Calculated properties

PbCr₃O₄F₆ (Fm3̄m) / PBE+U / largest spin moment on one atom 2.490 μB
Zn₂Cr₂Ti₂O₉ (P3̄c1) / r²SCAN / largest spin moment on one atom 2.830 μB
Rb₄SrMn₃F₁₂ (R3̄m) / PBE+U / largest spin moment on one atom 4.660 μB
MnAsO₄F (Pnma) / PBE+U / largest spin moment on one atom 3.210 μB
Lu₂MnGeTe₅ (P3m1) / LDA / largest spin moment on one atom 4.038 μB
KLaRu₂O₆ (P4/mmm) / PBE (remark: doubtful) / largest spin moment on one atom 0.175 μB
Cs₂RbMnO₃ (P2₁2₁2₁) / PBE+U / largest spin moment on one atom 3.710 μB
triclinic NiV₂O₆, uniaxially strained by +1% along [001] / PBEsol / largest spin moment on one atom 1.380 μB / energy relative to the unstrained cell 0.495 meV/atom / uniaxial stress, positive in tension 1.476 GPa